Relaxed structures from a DFT study of the gas-phase protolysis Nb(NH2)F4 + NH3 → Nb(NH2)2F3 + HF

They can include metastable forms and fragments. Learned potentials proposed many of the starting structures.

A free molecule (4 F, 2 H, 1 N and 1 Nb atoms, singlet), relaxed in ωB97X-D3(BJ):
8
pbc="F F F"
Nb 0.253 -0.136 0.612
F -0.605 -1.38 1.686
F 1.786 0.746 1.171
F 1.243 -1.464 -0.261
F -0.85 1.255 1.212
N -0.472 0.253 -1.14
H -1.152 0.981 -1.308
H -0.203 -0.255 -1.972

The reactants' complex (4 F, 5 H, 2 N and 1 Nb atoms, singlet), relaxed in ωB97X-D3(BJ):
12
pbc="F F F"
Nb 0.076 0.023 -0.385
F -1.492 -1.038 -0.331
F 1.458 1.044 0.413
F 1.111 -1.527 -0.133
F -1.006 1.563 -0.419
N 0.485 0.123 -2.283
H 0.127 0.836 -2.905
H 1.083 -0.531 -2.771
N -0.405 -0.115 1.943
H 0.453 -0.159 2.484
H -0.973 -0.93 2.151
H -0.917 0.711 2.238
